{"compound": "the gas-phase reaction Ni(CO)3 → Ni(CO)2 + CO", "method": "PBE0-D3(BJ)", "Ni-C distance to the leaving ligand in the reactant [Å]": 1.783, "total Wiberg-Mayer bond order to the leaving ligand": 0.69, "relaxed force constant of the bond that breaks [N/m]": 247, "Bader charge on the leaving ligand in the reactant [e]": -0.15, "electronic dissociation energy to unrelaxed fragments [kJ/mol]": 179}
{"compound": "gas-phase reaction Ni(CO)3(PEt3) → Ni(CO)2(PEt3) + CO", "method": "PBE0-D3(BJ)", "Ni-C distance to the leaving ligand in the reactant [Å]": 1.779, "total Wiberg-Mayer bond order to the leaving ligand": 0.67, "relaxed force constant of the bond that breaks [N/m]": 255, "Bader charge on the leaving ligand in the reactant [e]": -0.20, "electronic dissociation energy to unrelaxed fragments [kJ/mol]": 188}